Computed values

Compound	Space group	System	Theory	Result
nickel rhodium fluoride (NiRhF6)	R-3, #148	+1.2% isotropic strain within the (0001) plane	r2SCAN	strain normal to the (0001) plane -0.885 %
lithium sodium tantalum sulfide (Li2NaTaS4)	P-42m, #111	+1.5% isotropic strain within the (001) plane	r2SCAN	strain normal to the (001) plane -0.163 %
CuPt-ordered GaAlAs2	-	+1.5% isotropic strain within the (0001) plane	PBEsol	volume 23 Å³ per atom
intermetallic VMo	Imma, #74	with the lattice vectors of NbMo	r2SCAN	density of states within about 0.2 eV of the Fermi level 0.922 states/eV per atom; mean Fermi velocity 3.883 10⁵ m/s; Drude plasma energy (mean over directions) 5.407 eV; resistivity times mean free path, ρλ (mean over directions) 8.610 10⁻¹⁶ Ω m²
Cu1 Ge1 In1 S4	I-4, #82	+3% isotropic strain within the (100) plane	SevenNet-l3i5 (machine-learned potential)	volume 24 Å³ per atom
intermetallic RhNiAl2	Fm-3m, #225	-	PBEsol	volume 13 Å³ per atom
intermetallic Mo2CuRh	I4/mmm, #139	-	HSE06	volume 14 Å³ per atom
gold tantalum selenide (Au3TaSe4)	P-43m, #215	-	PET-MAD-S 1.6 (machine-learned potential)	shear modulus (Hill average) 19.50 GPa; Young's modulus (Hill average) 51.03 GPa; elastic constant C11 95.25 GPa; elastic constant C12 18.94 GPa; elastic constant C44 12.00 GPa; Poisson's ratio (Hill average) 0.308